First-principles data

When In2Ga2N3As [Pmm2] (+2.4% equibiaxial strain in (010)) is calculated with GFN1-xTB (tight binding), the volume is 17.5 Å³/atom.
We ran sX-LDA on scheelite-type SrMoO4 [I41/a] (-0.75% equibiaxial strain in (001)) and found that its theoretical smallest direct gap is 5.060 eV.
We ran HSE on TaTiW2 [Fm-3m] and found that its density of states within about 0.2 eV of the Fermi level is 0.990 states/eV per atom, its mean Fermi velocity is 6.202 10⁵ m/s, its shear modulus (Hill average) is 60.10 GPa, its Young's modulus (Hill average) is 165.8 GPa, its elastic constant C11 is 301.3 GPa and its elastic constant C12 is 193.3 GPa.
When WMo3 [C2/m] is calculated with GGA-PBEsol, the volume is 15.4 Å³/atom.
We ran LDA (VWN) on GeSiO4 [Cmmm] (in the unit cell of SnSiO4) and found that its theoretical smallest direct gap is 1.144 eV.
We ran r²SCAN on AgInSnO4 [I-4] and found that its hole mass (harmonic mean over directions) is 3.548 m_e.
When Cu2Co2PtMn [P4/mmm] is calculated with PBEsol+DMFT, the theoretical band gap is 0.00 eV.
When IrCu2Al [I4/mmm] is calculated with r²SCAN, the volume is 12.8 Å³/atom.
When ScGaAl2N4 [Cmmm] (uniaxially strained by +1.5% along [100], zero transverse strain) is calculated with HSE, the lowest optical phonon at the zone centre (negative if imaginary) is 174.2 cm⁻¹.
When RbAgF6 [R-3m] (at 1.5 GPa) is calculated with TASK, the theoretical band gap is 1.93 eV.
We ran HSE on In2Al3P2Sb3 [R3m] (at 1 GPa) and found that its volume is 27.3 Å³/atom.
We ran r²SCAN on L12 Ni3Ga and found that its net moment is 0.24 μB/atom. In the lab, Ni3Ga (Pm-3m) shows a saturation moment per atom of 0.122 μB (doped with 1 at.% Fe; printed per Fe atom, magnetization).
When RhPt3 [Pmmm] is calculated with AM05, the density of states within about 0.2 eV of the Fermi level is 1.812 states/eV per atom, the mean Fermi velocity is 3.308 10⁵ m/s and the energy relative to the Pm-3m structure is 3.04 meV/atom.
When CsIrS2 [R3m] is calculated with r²SCAN, the volume is 22.6 Å³/atom.
We ran r²SCAN on LaAl2LuO6 [P3m1] (remark: without LO-TO splitting) and found that its top optical phonon is 871 cm-1.
We ran PBEsol+SOC on TiRhCoNi [Pmmm] and found that its net moment is 0.33 μB/atom.